Computed values

When Cl on O's site next to F on O's site in α-Al2O3 [R-3c] (charge 0) is calculated with r²SCAN, the average Bader charge of 2 Al atoms 2.9 Å from the defect center (higher-valued of 2 types at that distance) is 2.48 e, the O Bader charge averaged over 2 atoms located 3.2 Å from the center of the defect is -1.67 e, the O Bader charge averaged over 2 atoms located 3.3 Å from the center of the defect is -1.65 e, the net atomic charge from Bader analysis for one Al atom 3.4 Å from the center of the defect is 2.52 e, the O Bader charge averaged over 2 atoms located 3.6 Å from the center of the defect is -1.69 e and the net atomic charge from Bader analysis for one Al atom 3.8 Å from the center of the defect is 2.49 e.
When a Zr self-interstitial in ZrSi [Cmcm] is calculated with RPBE + transition-state theory with r2SCAN vibrations (remark: the same calculation in r2SCAN missed its lab check on diffusion in compounds; its lowest form is Zr on Si's site plus Si interstitial; a lower path may exist), the log10 of the defect diffusion coefficient along the a axis in cm²/s at 300 °C is -15.3.
We ran r2SCAN+rVV10//rev-vdW-DF2 on the reaction CH3CH(O)CHN(CH2)CH2* → CH3CHCHN(CH2)CH2* + O* on Si-terminated NiSi2(111) (remark: not checked against measurements) and found that its reaction energy with each species adsorbed separately is 0.13 eV.
When hexagonal wurtzite GaN with a cation-site Zn fraction of 2.08% and an anion-site O fraction of 2.08% (stress-free, one quasi-random Ga47ZnN47O cell, lowest unconstrained path found for polarization reversal in 48 formula units) is calculated with LDA (remark: not checked against measurements), the transition-state energy for polarization switching, relative to the initial polar state is 120.1 meV per formula unit.